First-principles data

compound & symmetry & case & method & remark & result \\
\hline
Ga₂RuV₅ & P-4m2 & - & BEEF-vdW & - & density of states within about 0.2 eV of the Fermi energy 1.149 states/eV per atom \\
Al₄MgSr & P6/mmm & -2% strain applied along the [11-20] axis & PBEsol & doubtful: the k-mesh, or the interpolation on it, may be too coarse & strain energy -0.650 meV per atom; tension-positive uniaxial stress 0.008 GPa \\
CuGa₂Hf & P4/mmm & - & HSE06 & without LO-TO splitting & maximum zone-center phonon frequency (no LO-TO splitting) 216 1/cm \\
CaCu₂Pt & R3m & - & r2SCAN & - & density ρ 7.916 g/cm3; mean nearest-neighbour distance 2.554 Å; cell parameter a 4.268 Å; lattice constant c 14.45 Å; mean bond length between the Pt site and its 7 nearest neighbours 2.578 Å \\
ordered In₀.₅Ga₀.₅Te & P4/mmm & external pressure of 3 GPa & HSE06 & - & density of states within about 0.2 eV of the Fermi energy 0.366 states/eV per atom \\
ZnPbSn2S2Se2 & P2/m & - & HSE06 & - & volume 24.9 A^3/atom \\
Ga2Al2As3Sb & Cmm2 & +3% uniaxial strain along [010], other dimensions held & PBEsol & - & calculated energy gap 0.19 eV \\
PbTa2O6 & P4/mmm & +2.25% uniaxial strain along [001], other dimensions held & HSE06 & - & calculated minimum direct energy gap 3.695 eV \\
Cl₂GaO₂Tl & C2/c & - & SCAN+rVV10 & - & E_mix (ref. TlOCl and GaOCl, both Pmmn) 16.83 meV per atom \\
Cs2KIrBr6 & Fm-3m & - & rev-vdW-DF2 & - & Hill-averaged Poisson ratio 0.276; polycrystalline longitudinal sound velocity 2.661 km s⁻¹; isotropic aggregate V_S 1.481 km s⁻¹; θ_D from the mean sound velocity 150.1 K \\
Ru2Si3 & P63/mmc & - & r2SCAN & without LO-TO splitting & maximum zone-center phonon frequency (no LO-TO splitting) 390 1/cm \\
SZr & P4/nmm & (110)-plane biaxial strain: -0.8% & optB88-vdW & doubtful & Fermi-surface average of v_F 4.732 10⁵ m/s \\
AlIn₂Y & P4/mmm & - & r2SCAN & - & room-temperature resistivity 12.9 μΩ cm \\
GeMg₄O₈Sn & P3m1 & - & PBEsol & - & effective mass of electrons 0.35 m₀ \\
AlCaZn₂ & R-3m & at the lattice parameters of CaCu₂Al & r2SCAN+D3(BJ) & - & calculated energy gap 0.00 eV \\
BaCaIrAgN & Imma & - & HISS+SOC & - & volume 22.6 A^3/atom \\